Relaxed structures from a DFT study of C on N's site next to Ca on Al's site in AlN (P63mc)

They can include metastable forms and reference structures, such as a clean host or a free molecule. Learned potentials proposed many of the starting structures, and made any amorphous part.

A periodic cell (Al149CCaN149), relaxed in DD-r2SCAN (23.6% exact exchange):
300
Lattice="15.468 0 0 -7.734 13.3956 0 0 0 14.8518" pbc="T T T"
Al -0.002 1.784 0
Al 12.374 1.786 0
Al -1.55 4.465 0
Al 10.829 4.465 0
Al 6.202 7.153 0.007
Al -4.641 9.824 0
Al -1.551 9.824 0
Al -3.096 12.499 0
Al -0.002 12.502 -0.001
Al 6.187 12.504 0
N 4.638 4.42 1.832
N 3.053 7.166 1.832
N 0.001 1.788 1.891
N 3.092 1.775 1.885
N 6.188 1.775 1.889
N 9.282 1.779 1.885
N 12.375 1.787 1.89
N 7.736 4.438 1.86
N -1.545 4.466 1.891
N 1.549 4.467 1.889
N 10.829 4.466 1.891
N -3.091 7.147 1.885
N -0.011 7.149 1.885
N 6.188 7.145 1.947
N 9.301 7.154 1.86
N -4.638 9.825 1.89
N -1.55 9.825 1.891
N 1.537 9.83 1.889
N 4.618 9.84 1.86
N 7.752 9.837 1.86
N -6.184 12.504 1.885
N -3.095 12.5 1.891
N -0.004 12.501 1.888
N 3.088 12.508 1.885
N 6.188 12.504 1.891
Al 4.593 6.225 2.253
Al 1.544 0.888 2.472
Al 4.641 0.887 2.472
Al 7.739 0.889 2.472
Al 10.829 0.894 2.475
Al 13.921 0.894 2.476
Al -0.001 3.572 2.476
Al 3.09 3.556 2.455
Al 6.196 3.562 2.461
Al 9.287 3.562 2.475
Al 12.375 3.572 2.476
Al 7.794 6.217 2.459
Al -1.553 6.252 2.472
Al 1.53 6.257 2.455
Al 10.833 6.254 2.477
Al -3.096 8.93 2.475
Al -0.005 8.935 2.472
Al 3.089 8.944 2.461
Al 9.279 8.93 2.47
Al 6.187 9 2.459
Al -4.642 11.608 2.475
Al -1.548 11.609 2.473
Al 1.545 11.617 2.472
Al 4.634 11.62 2.475
Al 7.738 11.614 2.477
C 4.222 6.01 4.239
N 7.95 6.115 4.284
N 6.177 9.187 4.284
N 1.545 0.893 4.363
N 4.644 0.889 4.369
N 7.744 0.88 4.365
N 10.833 0.897 4.364
N 13.924 0.904 4.365
N 3.07 3.532 4.355
N 6.217 3.539 4.364
N 9.318 3.523 4.363
N 0.003 3.574 4.367
N 12.385 3.57 4.365
N 10.876 6.25 4.365
N -1.548 6.25 4.363
N 1.501 6.251 4.355
N -3.092 8.933 4.367
N -0.003 8.936 4.369
N 9.277 8.928 4.364
N 3.079 8.974 4.364
N -4.638 11.61 4.367
N -1.547 11.61 4.366
N 1.54 11.625 4.365
N 4.616 11.668 4.363
N 7.757 11.653 4.365
Ca 6.083 7.084 4.839
Al 0 1.787 4.95
Al 12.377 1.788 4.949
Al 7.795 4.427 4.95
Al -1.546 4.465 4.95
Al 10.837 4.463 4.944
Al 9.317 7.124 4.945
Al -4.646 9.82 4.949
Al 4.638 9.896 4.95
Al 7.734 9.865 4.945
Al 6.19 12.513 4.944
Al 3.083 1.75 4.956
Al 6.207 1.756 4.954
Al 9.293 1.767 4.956
Al 4.647 4.273 5.013
Al 1.542 4.463 4.956
Al -3.083 7.148 4.955
Al -0.037 7.154 4.956
Al 2.93 7.247 5.013
Al -1.553 9.828 4.952
Al 1.53 9.857 4.954
Al -6.179 12.51 4.955
Al -3.093 12.495 4.952
Al -0.004 12.501 4.953
Al 3.083 12.524 4.956
N 0.003 1.788 6.841
N 3.094 1.783 6.844
N 6.19 1.782 6.846
N 9.282 1.78 6.848
N 12.376 1.787 6.842
N -1.544 4.468 6.841
N 1.552 4.469 6.846
N 7.74 4.456 6.849
N 10.831 4.465 6.841
N -3.09 7.147 6.846
N -0.003 7.147 6.844
N 9.282 7.141 6.846
N -4.643 9.822 6.842
N -1.549 9.825 6.842
N 1.544 9.829 6.846
N 4.635 9.833 6.849
N 7.731 9.827 6.846
N -6.184 12.505 6.846
N -3.094 12.501 6.842
N -0.003 12.501 6.844
N 3.089 12.507 6.848
N 6.188 12.506 6.841
N 4.645 4.443 6.874
N 3.076 7.16 6.874
N 6.17 7.135 7.071
Al 1.544 0.89 7.431
Al 4.642 0.889 7.43
Al 7.738 0.889 7.432
Al 10.83 0.895 7.431
Al 13.922 0.894 7.424
Al -0.002 3.572 7.427
Al 9.288 3.569 7.43
Al 12.376 3.573 7.424
Al -1.551 6.251 7.431
Al 10.827 6.252 7.426
Al -3.097 8.931 7.427
Al -0.003 8.935 7.43
Al 9.273 8.926 7.423
Al -4.642 11.607 7.427
Al -1.549 11.609 7.429
Al 1.545 11.616 7.432
Al 4.641 11.618 7.43
Al 7.733 11.609 7.426
Al 3.085 3.562 7.45
Al 6.206 3.565 7.452
Al 4.626 6.243 7.492
Al 7.735 6.248 7.462
Al 1.533 6.25 7.45
Al 6.184 8.934 7.462
Al 3.096 8.952 7.452
N 1.545 0.893 9.319
N 4.64 0.891 9.319
N 7.734 0.891 9.32
N 10.829 0.895 9.32
N 13.922 0.896 9.315
N -0.001 3.572 9.316
N 3.088 3.565 9.333
N 6.189 3.569 9.338
N 9.285 3.567 9.321
N 12.377 3.572 9.315
N -1.548 6.251 9.319
N 1.537 6.251 9.333
N 10.832 6.25 9.319
N -3.094 8.931 9.317
N -0.003 8.932 9.319
N 3.092 8.934 9.338
N 9.279 8.93 9.32
N -4.64 11.609 9.317
N -1.548 11.609 9.318
N 1.545 11.612 9.32
N 4.637 11.617 9.321
N 7.735 11.615 9.319
N 4.607 6.232 9.371
N 7.756 6.236 9.356
N 6.184 8.958 9.356
Al -0.002 1.786 9.902
Al 3.092 1.777 9.907
Al 6.188 1.779 9.906
Al 9.283 1.784 9.903
Al 12.376 1.787 9.901
Al -1.548 4.465 9.902
Al 1.541 4.462 9.909
Al 4.636 4.454 9.928
Al 7.744 4.46 9.918
Al 10.83 4.465 9.9
Al -3.095 7.145 9.9
Al -0.009 7.148 9.907
Al 3.081 7.146 9.928
Al 6.186 7.144 9.867
Al 9.287 7.144 9.911
Al -4.642 9.823 9.898
Al -1.551 9.824 9.902
Al 1.54 9.828 9.906
Al 4.64 9.836 9.918
Al 7.736 9.83 9.911
Al -6.187 12.502 9.9
Al -3.095 12.5 9.902
Al -0.002 12.502 9.904
Al 3.092 12.506 9.903
Al 6.188 12.506 9.9
N -0.001 1.786 11.792
N 3.092 1.779 11.793
N 6.186 1.777 11.792
N 9.28 1.783 11.792
N 12.375 1.787 11.792
N -1.548 4.465 11.792
N 1.541 4.462 11.794
N 4.638 4.458 11.816
N 7.737 4.459 11.804
N 10.83 4.464 11.789
N -3.094 7.146 11.79
N -0.007 7.147 11.793
N 3.086 7.146 11.816
N 6.185 7.143 11.786
N 9.285 7.146 11.8
N -4.638 9.825 11.788
N -1.549 9.824 11.792
N 1.538 9.828 11.792
N 4.637 9.83 11.804
N 7.737 9.827 11.8
N -6.186 12.503 11.79
N -3.095 12.501 11.792
N -0.003 12.502 11.793
N 3.091 12.504 11.792
N 6.187 12.506 11.789
Al 1.544 0.89 12.376
Al 4.64 0.888 12.377
Al 7.735 0.89 12.377
Al 10.828 0.894 12.375
Al 13.92 0.894 12.377
Al -0.005 3.57 12.378
Al 3.084 3.564 12.373
Al 6.193 3.561 12.371
Al 9.287 3.569 12.376
Al 12.374 3.572 12.377
Al 1.534 6.248 12.373
Al 10.83 6.249 12.374
Al -1.552 6.251 12.376
Al 4.645 6.255 12.376
Al 7.732 6.254 12.369
Al -3.096 8.931 12.375
Al -0.005 8.933 12.377
Al 3.086 8.942 12.371
Al 6.188 8.928 12.369
Al 9.285 8.933 12.373
Al -4.642 11.608 12.375
Al -1.549 11.609 12.377
Al 1.545 11.613 12.377
Al 4.64 11.617 12.376
Al 7.733 11.614 12.374
N 1.543 0.891 14.265
N 4.639 0.889 14.267
N 7.735 0.89 14.266
N 10.829 0.894 14.264
N 13.92 0.895 14.267
N -0.004 3.57 14.268
N 3.08 3.561 14.257
N 6.193 3.557 14.252
N 9.288 3.568 14.262
N 12.375 3.572 14.267
N -1.551 6.25 14.265
N 1.53 6.245 14.257
N 10.832 6.247 14.26
N 4.642 6.253 14.292
N 7.733 6.252 14.269
N -3.095 8.931 14.265
N -0.004 8.932 14.267
N 3.083 8.944 14.252
N 6.186 8.93 14.269
N 9.286 8.934 14.256
N -4.641 11.609 14.265
N -1.549 11.609 14.267
N 1.545 11.613 14.266
N 4.64 11.619 14.262
N 7.732 11.617 14.26
Al 3.09 1.776 14.847
Al 6.189 1.777 14.85
Al 9.283 1.784 14.849
Al 4.64 4.434 14.802
Al 1.541 4.462 14.846
Al 7.738 4.455 14.834
Al -3.096 7.145 14.849
Al -0.011 7.147 14.847
Al 9.29 7.149 14.835
Al 3.066 7.16 14.802
Al 1.54 9.83 14.85
Al 4.633 9.833 14.834
Al 7.742 9.83 14.835
Al -6.188 12.501 14.849
Al 3.092 12.506 14.849

A periodic cell (Al149CCaN149, charge -1, net moment 1 μB), relaxed in DD-r2SCAN (23.6% exact exchange):
300
Lattice="15.468 0 0 -7.734 13.3956 0 0 0 14.8518" pbc="T T T"
Al -0.002 1.785 0.001
Al 3.087 1.781 0.001
Al 6.191 1.781 0.001
Al 9.28 1.785 0.001
Al 12.373 1.786 0
Al -1.549 4.466 0.001
Al 10.827 4.466 0.001
Al -3.095 7.143 0
Al -0.009 7.142 0.001
Al 9.287 7.142 0.001
Al -4.641 9.824 0.002
Al -1.549 9.824 0.002
Al 1.543 9.831 0.001
Al 7.735 9.831 0.001
Al -6.19 12.503 0
Al -3.095 12.502 0.002
Al 0 12.503 0
Al 3.092 12.503 0.001
Al 6.186 12.503 0.001
N 4.639 4.167 1.803
N 2.834 7.294 1.803
N 6.444 7.293 1.803
N 3.063 1.725 1.886
N 6.215 1.725 1.886
N -0.007 1.784 1.893
N 9.285 1.784 1.894
N 12.373 1.786 1.891
N -1.553 4.461 1.893
N 1.546 4.465 1.892
N 7.732 4.465 1.892
N 10.831 4.461 1.893
N -3.095 7.146 1.888
N -0.07 7.15 1.886
N 9.347 7.15 1.886
N -4.633 9.828 1.891
N -1.557 9.828 1.891
N 4.639 9.824 1.892
N 1.507 9.88 1.886
N 7.771 9.88 1.886
N -6.187 12.502 1.888
N -3.095 12.493 1.891
N -0.003 12.502 1.888
N 3.093 12.509 1.893
N 6.185 12.509 1.893
Al 1.531 0.876 2.48
Al 4.639 0.885 2.467
Al 7.747 0.876 2.48
Al 10.83 0.895 2.477
Al 13.916 0.895 2.477
Al 3.083 3.506 2.465
Al 6.195 3.506 2.465
Al 0 3.573 2.476
Al 9.278 3.573 2.476
Al 12.373 3.568 2.477
Al -1.571 6.248 2.479
Al 10.849 6.248 2.48
Al 1.483 6.277 2.465
Ca 4.639 6.251 2.465
Al 7.794 6.276 2.465
Al -3.095 8.93 2.473
Al -0.009 8.935 2.467
Al 9.287 8.935 2.467
Al 3.04 8.972 2.465
Al 6.238 8.972 2.465
Al -4.642 11.61 2.473
Al -1.548 11.61 2.473
Al 1.538 11.631 2.48
Al 4.639 11.608 2.476
Al 7.74 11.631 2.48
N 1.534 0.881 4.372
N 4.639 0.883 4.367
N 7.744 0.881 4.372
N 10.829 0.895 4.369
N 13.917 0.895 4.369
N 3.073 3.528 4.366
N 6.206 3.528 4.366
N -0.004 3.571 4.369
N 9.282 3.571 4.369
N 12.373 3.569 4.369
N -1.564 6.247 4.372
N 10.842 6.247 4.372
N 1.497 6.257 4.366
N 7.781 6.257 4.366
N -3.095 8.93 4.368
N -0.01 8.935 4.367
N 9.288 8.935 4.367
N 3.064 8.97 4.366
N 6.214 8.97 4.366
N -4.642 11.61 4.368
N -1.548 11.61 4.368
N 1.541 11.626 4.372
N 4.639 11.612 4.369
N 7.737 11.626 4.372
C 4.639 6.251 4.702
Al 1.553 4.47 4.945
Al 7.725 4.47 4.945
Al -4.638 9.826 4.949
Al -1.552 9.826 4.949
Al 4.639 9.815 4.945
Al -3.095 12.499 4.949
Al -0.003 1.787 4.951
Al 3.082 1.762 4.953
Al 6.196 1.762 4.953
Al 9.281 1.787 4.951
Al 12.373 1.786 4.952
Al 4.639 4.364 4.995
Al -1.549 4.464 4.951
Al 10.827 4.464 4.951
Al -3.095 7.146 4.957
Al -0.027 7.148 4.953
Al 9.305 7.148 4.953
Al 3.005 7.195 4.994
Al 6.274 7.195 4.994
Al 1.53 9.844 4.953
Al 7.748 9.844 4.953
Al -6.187 12.502 4.957
Al -0.003 12.502 4.957
Al 3.093 12.504 4.951
Al 6.185 12.504 4.951
N -0.003 1.785 6.843
N 3.088 1.774 6.847
N 6.19 1.774 6.847
N 9.281 1.785 6.843
N 12.373 1.786 6.844
N -1.55 4.465 6.843
N 1.546 4.465 6.845
N 7.732 4.465 6.845
N 10.828 4.465 6.843
N -3.095 7.147 6.847
N -0.014 7.147 6.847
N 9.292 7.147 6.847
N -4.639 9.825 6.842
N -1.551 9.825 6.842
N 1.537 9.833 6.847
N 4.639 9.824 6.845
N 7.741 9.833 6.847
N -6.186 12.501 6.847
N -3.095 12.499 6.842
N -0.003 12.502 6.847
N 3.092 12.505 6.843
N 6.186 12.505 6.843
N 4.639 4.418 6.891
N 3.051 7.168 6.891
N 6.227 7.168 6.891
Al 1.542 0.89 7.428
Al 4.639 0.889 7.427
Al 7.736 0.89 7.428
Al 10.827 0.894 7.427
Al 13.919 0.894 7.427
Al -0.002 3.572 7.422
Al 3.083 3.559 7.442
Al 6.195 3.559 7.442
Al 9.28 3.572 7.422
Al 12.373 3.571 7.427
Al 1.53 6.25 7.442
Al 7.748 6.25 7.442
Al -1.553 6.25 7.428
Al 4.639 6.251 7.368
Al 10.831 6.25 7.428
Al -3.095 8.932 7.428
Al -0.005 8.933 7.427
Al 3.086 8.945 7.442
Al 6.192 8.945 7.442
Al 9.283 8.933 7.427
Al -4.64 11.609 7.428
Al -1.549 11.609 7.428
Al 1.544 11.614 7.428
Al 4.639 11.61 7.422
Al 7.734 11.614 7.428
N 1.543 0.891 9.318
N 4.639 0.89 9.316
N 7.736 0.891 9.318
N 10.827 0.894 9.317
N 13.919 0.894 9.317
N -0.006 3.57 9.313
N 3.086 3.566 9.329
N 6.193 3.566 9.329
N 9.284 3.57 9.313
N 12.373 3.571 9.317
N -1.551 6.25 9.318
N 1.537 6.249 9.329
N 7.741 6.249 9.329
N 10.829 6.25 9.318
N 4.639 6.251 9.292
N -3.095 8.931 9.318
N -0.004 8.932 9.316
N 3.091 8.939 9.329
N 6.188 8.939 9.329
N 9.282 8.932 9.316
N -4.641 11.609 9.318
N -1.549 11.609 9.318
N 1.545 11.613 9.318
N 4.639 11.615 9.313
N 7.733 11.613 9.318
Al -0.003 1.786 9.901
Al 3.092 1.781 9.902
Al 6.186 1.781 9.902
Al 9.281 1.786 9.901
Al 12.373 1.786 9.902
Al -1.549 4.464 9.901
Al 1.539 4.462 9.902
Al 4.639 4.473 9.892
Al 7.739 4.462 9.902
Al 10.827 4.464 9.901
Al -3.095 7.145 9.902
Al -0.006 7.147 9.902
Al 3.099 7.141 9.892
Al 6.179 7.141 9.892
Al 9.284 7.147 9.902
Al -4.641 9.824 9.903
Al -1.549 9.824 9.903
Al 1.541 9.827 9.902
Al 4.639 9.831 9.902
Al 7.737 9.827 9.902
Al -6.188 12.503 9.902
Al -3.095 12.502 9.903
Al -0.001 12.503 9.902
Al 3.093 12.504 9.901
Al 6.185 12.504 9.901
N -0.003 1.786 11.79
N 3.092 1.778 11.786
N 6.186 1.778 11.786
N 9.281 1.786 11.79
N 12.373 1.786 11.792
N -1.549 4.464 11.79
N 1.537 4.461 11.782
N 4.639 4.47 11.792
N 7.741 4.461 11.782
N 10.827 4.464 11.79
N -3.095 7.146 11.79
N -0.008 7.148 11.786
N 3.097 7.142 11.792
N 6.182 7.142 11.792
N 9.286 7.148 11.786
N -4.64 9.824 11.792
N -1.55 9.824 11.792
N 1.539 9.828 11.786
N 4.639 9.833 11.782
N 7.739 9.828 11.786
N -6.188 12.502 11.79
N -3.095 12.501 11.792
N -0.002 12.502 11.79
N 3.093 12.505 11.79
N 6.185 12.504 11.79
Al 1.544 0.892 12.376
Al 4.639 0.893 12.378
Al 7.734 0.892 12.376
Al 10.826 0.893 12.378
Al 13.92 0.893 12.378
Al -0.003 3.572 12.379
Al 3.086 3.569 12.362
Al 6.192 3.569 12.362
Al 9.281 3.572 12.379
Al 12.373 3.573 12.378
Al 1.54 6.248 12.362
Al 7.738 6.248 12.362
Al -1.549 6.251 12.376
Al 4.639 6.252 12.41
Al 10.827 6.251 12.376
Al -3.095 8.93 12.378
Al -0.002 8.931 12.378
Al 3.092 8.937 12.362
Al 6.186 8.937 12.362
Al 9.28 8.931 12.378
Al -4.642 11.61 12.378
Al -1.548 11.61 12.378
Al 1.545 11.611 12.376
Al 4.639 11.611 12.379
Al 7.733 11.611 12.376
N 3.071 3.557 14.236
N 6.207 3.557 14.236
N 1.521 6.241 14.236
N 7.757 6.241 14.236
N 3.089 8.957 14.236
N 6.189 8.957 14.236
N 1.539 0.889 14.261
N 4.639 0.891 14.267
N 7.739 0.889 14.261
N 10.828 0.894 14.267
N 13.918 0.894 14.267
N -0.007 3.569 14.269
N 9.285 3.569 14.269
N 12.373 3.571 14.267
N -1.555 6.248 14.261
N 10.833 6.248 14.261
N 4.639 6.252 14.327
N -3.095 8.93 14.267
N -0.003 8.932 14.267
N 9.281 8.932 14.267
N -4.642 11.61 14.267
N -1.548 11.61 14.267
N 1.545 11.617 14.261
N 4.639 11.616 14.269
N 7.733 11.617 14.261
Al 4.639 4.408 14.841
Al 1.548 4.467 14.846
Al 7.73 4.467 14.846
Al 3.042 7.173 14.841
Al 6.236 7.173 14.841
Al 4.639 9.821 14.846

A periodic cell (Al149CCaN149, charge -2), relaxed in DD-r2SCAN (23.6% exact exchange):
300
Lattice="15.468 0 0 -7.734 13.3956 0 0 0 14.8518" pbc="T T T"
Al -0.001 1.787 0.001
Al 9.279 1.787 0.001
Al 12.373 1.786 0.001
Al -1.548 4.466 0.001
Al 10.826 4.466 0.001
Al -3.095 7.143 0
Al -4.643 9.823 0.003
Al -1.547 9.823 0.003
Al -6.19 12.504 0
Al -3.095 12.504 0.003
Al 0 12.504 0
Al 3.092 12.502 0.001
Al 6.186 12.502 0.001
N 4.639 4.165 1.789
N 2.833 7.294 1.789
N 6.445 7.294 1.789
N 3.063 1.725 1.882
N 6.216 1.726 1.882
N -0.007 1.785 1.893
N 9.285 1.785 1.893
N 12.373 1.786 1.891
N -1.553 4.461 1.893
N 1.546 4.466 1.884
N 7.732 4.466 1.884
N 10.831 4.461 1.893
N -3.095 7.146 1.888
N -0.069 7.149 1.882
N 9.347 7.149 1.882
N -4.634 9.828 1.89
N -1.556 9.828 1.89
N 4.639 9.823 1.884
N 1.508 9.88 1.882
N 7.77 9.88 1.882
N -6.187 12.502 1.888
N -3.095 12.493 1.89
N -0.003 12.502 1.888
N 3.094 12.509 1.893
N 6.184 12.509 1.893
Al 1.533 0.877 2.48
Al 4.639 0.888 2.467
Al 7.745 0.878 2.48
Al 10.829 0.895 2.478
Al 13.917 0.895 2.478
Al 3.088 3.512 2.466
Al 6.19 3.512 2.466
Al 0.004 3.576 2.476
Al 9.274 3.576 2.476
Al 12.373 3.569 2.478
Al -1.568 6.248 2.48
Al 10.846 6.248 2.48
Al 1.491 6.278 2.466
Ca 4.639 6.251 2.503
Al 7.787 6.278 2.466
Al -3.095 8.929 2.474
Al -0.006 8.933 2.467
Al 9.284 8.933 2.467
Al 3.042 8.965 2.466
Al 6.236 8.965 2.466
Al -4.643 11.61 2.474
Al -1.547 11.61 2.474
Al 1.538 11.629 2.48
Al 4.639 11.603 2.476
Al 7.74 11.628 2.48
N 1.534 0.88 4.37
N 4.639 0.882 4.366
N 7.744 0.88 4.37
N 10.829 0.895 4.369
N 13.917 0.895 4.369
N 3.071 3.524 4.361
N 6.207 3.524 4.361
N -0.003 3.572 4.369
N 9.281 3.572 4.369
N 12.373 3.569 4.369
N -1.565 6.248 4.37
N 10.843 6.248 4.37
N 1.493 6.257 4.361
N 7.785 6.257 4.361
N -3.095 8.93 4.368
N -0.011 8.936 4.366
N 9.289 8.936 4.366
N 3.061 8.973 4.361
N 6.217 8.973 4.361
N -4.642 11.61 4.368
N -1.548 11.61 4.368
N 1.54 11.626 4.37
N 4.639 11.611 4.369
N 7.738 11.626 4.37
C 4.639 6.251 4.809
Al 1.563 4.476 4.944
Al 7.715 4.476 4.944
Al 4.639 9.803 4.944
Al -0.001 1.788 4.95
Al 3.084 1.768 4.954
Al 6.194 1.768 4.954
Al 9.279 1.788 4.95
Al 12.373 1.786 4.952
Al 4.639 4.398 5.005
Al -1.546 4.465 4.95
Al 10.824 4.465 4.95
Al -3.095 7.145 4.957
Al -0.021 7.146 4.954
Al 9.299 7.146 4.954
Al 3.034 7.178 5.004
Al 6.244 7.178 5.005
Al -4.639 9.825 4.95
Al -1.55 9.825 4.95
Al 1.534 9.84 4.954
Al 7.744 9.84 4.954
Al -6.188 12.502 4.957
Al -3.095 12.5 4.95
Al -0.002 12.502 4.957
Al 3.094 12.501 4.95
Al 6.184 12.501 4.95
N -0.005 1.784 6.843
N 3.081 1.761 6.847
N 6.198 1.761 6.847
N 9.283 1.784 6.843
N 12.373 1.786 6.843
N -1.552 4.464 6.843
N 1.544 4.464 6.846
N 7.734 4.464 6.846
N 10.83 4.464 6.843
N -3.095 7.147 6.847
N -0.029 7.147 6.847
N 9.307 7.147 6.847
N -4.637 9.826 6.843
N -1.553 9.826 6.843
N 1.529 9.847 6.847
N 4.639 9.826 6.846
N 7.749 9.847 6.847
N -6.186 12.501 6.847
N -3.095 12.498 6.843
N -0.004 12.501 6.847
N 3.092 12.507 6.843
N 6.186 12.507 6.843
N 4.639 4.342 6.909
N 2.986 7.206 6.909
N 6.292 7.206 6.909
Al 4.639 6.251 7.049
Al 1.541 0.887 7.429
Al 4.639 0.891 7.424
Al 7.737 0.887 7.429
Al 10.827 0.894 7.426
Al 13.919 0.894 7.426
Al 3.082 3.55 7.447
Al 6.196 3.55 7.447
Al 0 3.573 7.42
Al 9.278 3.573 7.42
Al 12.373 3.571 7.426
Al -1.556 6.25 7.429
Al 1.521 6.254 7.447
Al 7.757 6.254 7.447
Al 10.834 6.25 7.429
Al -3.095 8.932 7.427
Al -0.003 8.932 7.424
Al 9.281 8.932 7.424
Al 3.078 8.951 7.447
Al 6.201 8.951 7.447
Al -4.641 11.609 7.427
Al -1.549 11.609 7.427
Al 1.543 11.617 7.429
Al 4.639 11.608 7.42
Al 7.735 11.617 7.429
N 4.639 6.251 9.234
N 1.541 0.889 9.319
N 4.639 0.888 9.316
N 7.738 0.889 9.319
N 10.828 0.894 9.317
N 13.918 0.894 9.317
N -0.01 3.567 9.312
N 3.075 3.558 9.333
N 6.203 3.558 9.333
N 9.288 3.567 9.312
N 12.373 3.57 9.317
N -1.554 6.249 9.319
N 1.525 6.244 9.333
N 7.753 6.244 9.333
N 10.832 6.249 9.319
N -3.095 8.931 9.319
N -0.006 8.933 9.316
N 9.284 8.933 9.316
N 3.089 8.952 9.333
N 6.189 8.952 9.333
N -4.641 11.609 9.319
N -1.549 11.609 9.319
N 1.544 11.616 9.319
N 4.639 11.62 9.312
N 7.734 11.616 9.319
Al 4.639 4.496 9.842
Al 3.118 7.129 9.842
Al 6.16 7.129 9.842
Al -0.003 1.787 9.9
Al 3.092 1.782 9.902
Al 6.186 1.782 9.902
Al 9.281 1.787 9.9
Al 12.373 1.786 9.902
Al -1.549 4.464 9.9
Al 1.538 4.461 9.898
Al 7.74 4.461 9.899
Al 10.827 4.464 9.9
Al -3.095 7.144 9.903
Al -0.005 7.146 9.902
Al 9.283 7.146 9.902
Al -4.642 9.824 9.902
Al -1.548 9.824 9.902
Al 1.542 9.826 9.901
Al 4.639 9.832 9.899
Al 7.736 9.826 9.902
Al -6.189 12.503 9.903
Al -3.095 12.503 9.902
Al -0.001 12.503 9.903
Al 3.093 12.504 9.9
Al 6.185 12.504 9.9
N -0.004 1.785 11.79
N 3.092 1.775 11.786
N 6.186 1.775 11.786
N 9.282 1.785 11.79
N 12.373 1.786 11.793
N -1.55 4.464 11.79
N 1.534 4.459 11.779
N 4.639 4.469 11.767
N 7.744 4.459 11.779
N 10.828 4.464 11.791
N -3.095 7.146 11.791
N 3.096 7.143 11.767
N 6.183 7.143 11.767
N -0.011 7.15 11.786
N 9.289 7.15 11.786
N -4.639 9.825 11.792
N -1.55 9.825 11.792
N 1.536 9.83 11.786
N 4.639 9.836 11.779
N 7.742 9.829 11.786
N -6.187 12.502 11.791
N -3.095 12.5 11.792
N -0.003 12.502 11.791
N 3.093 12.505 11.79
N 6.185 12.505 11.79
Al 3.092 3.573 12.347
Al 6.186 3.573 12.347
Al 1.546 6.251 12.347
Al 7.732 6.251 12.347
Al 3.093 8.931 12.347
Al 6.185 8.931 12.347
Al 1.545 0.893 12.375
Al 4.639 0.893 12.377
Al 7.733 0.893 12.375
Al 10.826 0.893 12.378
Al 13.92 0.893 12.378
Al -0.001 3.573 12.378
Al 9.279 3.573 12.378
Al 12.373 3.573 12.378
Al -1.548 6.251 12.375
Al 4.639 6.252 12.378
Al 10.826 6.251 12.375
Al -3.095 8.93 12.378
Al -0.001 8.931 12.377
Al 9.279 8.931 12.377
Al -4.642 11.61 12.378
Al -1.548 11.61 12.378
Al 1.546 11.61 12.375
Al 4.639 11.609 12.378
Al 7.732 11.61 12.375
N 3.072 3.557 14.224
N 6.206 3.557 14.224
N 1.522 6.241 14.224
N 7.756 6.241 14.224
N 3.09 8.956 14.224
N 6.189 8.956 14.224
N 1.539 0.889 14.261
N 4.639 0.891 14.265
N 7.739 0.889 14.261
N 10.828 0.894 14.268
N 13.918 0.894 14.267
N -0.007 3.569 14.267
N 9.285 3.569 14.267
N 12.373 3.571 14.268
N -1.555 6.248 14.261
N 10.833 6.248 14.261
N 4.639 6.252 14.3
N -3.095 8.931 14.267
N -0.003 8.932 14.265
N 9.281 8.932 14.265
N -4.642 11.61 14.267
N -1.548 11.61 14.267
N 1.545 11.617 14.261
N 4.639 11.617 14.267
N 7.733 11.617 14.261
Al 3.088 1.786 14.85
Al 6.19 1.786 14.85
Al 4.639 4.415 14.833
Al 1.552 4.469 14.84
Al 7.727 4.469 14.84
Al -0.003 7.141 14.85
Al 9.282 7.141 14.85
Al 3.049 7.17 14.833
Al 6.229 7.17 14.833
Al 1.547 9.827 14.85
Al 4.639 9.817 14.84
Al 7.731 9.827 14.85
